compound, case, theory, result
gaseous B(OEt)3, -, PBE0-D3(BJ), electric dipole moment 0.30 D; HOMO eigenvalue -8.01 eV; theoretical HOMO-LUMO energy gap 7.88 eV; ZPE correction to the electronic energy 575.5 kJ mol⁻¹; standard entropy S° at 298 K 454 J/(mol K); strongest IR band position (harmonic) 1368 1/cm
an isolated pair of neutral B and Zr atoms, "lowest electronic state found, positive if the Zr end is positive", scalar-relativistic r2SCAN, dipole moment with the atoms 0.125 Å apart 0.57 D; dipole moment with the atoms 0.15 Å apart 0.50 D; dipole moment with the atoms 0.2 Å apart 0.49 D; dipole moment with the atoms 0.25 Å apart 0.60 D; dipole moment with the atoms 0.3 Å apart 0.28 D; dipole moment with the atoms 0.35 Å apart -0.03 D
gaseous Lu(NMe2)3, -, PBE0-D3(BJ), electric dipole moment 0.20 D; HOMO eigenvalue -5.51 eV; theoretical HOMO-LUMO energy gap 4.21 eV; ZPE correction to the electronic energy 635.5 kJ mol⁻¹; standard entropy S° at 298 K 537 J/(mol K); strongest IR band position (harmonic) 2947 1/cm
gaseous W(OSi(CH3)(OSiH3)2)Cl4, -, ωB97X-D3(BJ), dipole moment μ 3.82 D
gaseous SiH3(SH), -, PBE0-D3(BJ), electric dipole moment 1.00 D; HOMO eigenvalue -7.53 eV; theoretical HOMO-LUMO energy gap 7.09 eV; ZPE correction to the electronic energy 89.0 kJ mol⁻¹; standard entropy S° at 298 K 273 J/(mol K); strongest IR band position (harmonic) 921 1/cm
gaseous ZrOF, name: fluorooxozirconium, ωB97M-V without VV10//ωB97X-D3(BJ), μ 4.57 D
gaseous Ti(OH)3, -, PBE0-D3(BJ), electric dipole moment 0.00 D; HOMO eigenvalue -5.59 eV; theoretical HOMO-LUMO energy gap 4.48 eV; ZPE correction to the electronic energy 99.0 kJ mol⁻¹; standard entropy S° at 298 K 341 J/(mol K); strongest IR band position (harmonic) 3991 1/cm
gaseous Ga(N(CH3)2)F2, -, ωB97X-D3(BJ), dipole moment μ 3.30 D
gaseous Ru(dmpd)2, "dmpd: 2,4-dimethylpentadienyl", PBE0-D3(BJ), electric dipole moment 1.92 D; HOMO eigenvalue -5.81 eV; theoretical HOMO-LUMO energy gap 5.53 eV; ZPE correction to the electronic energy 847.9 kJ mol⁻¹; standard entropy S° at 298 K 517 J/(mol K); strongest IR band position (harmonic) 3043 1/cm
isolated neutral F–Cr atom pair, "lowest electronic state found, positive if the Cr end is positive", scalar-relativistic r2SCAN, dipole moment with the atoms 0.9 Å apart -3.60 D; dipole moment with the atoms 1 Å apart -3.12 D; dipole moment with the atoms 1.1 Å apart -1.76 D; dipole moment with the atoms 1.2 Å apart -1.05 D; dipole moment with the atoms 1.3 Å apart -0.20 D; dipole moment with the atoms 1.4 Å apart 0.67 D
isolated neutral Cr–Fe atom pair, "lowest electronic state found, positive if the Fe end is positive", scalar-relativistic r2SCAN, dipole moment with the atoms 1.8 Å apart -0.96 D; dipole moment with the atoms 2 Å apart -1.20 D
gaseous Zr(vinyl)4, name: tetravinylzirconium, ωB97M-V without VV10//ωB97X-D3(BJ), μ 0.01 D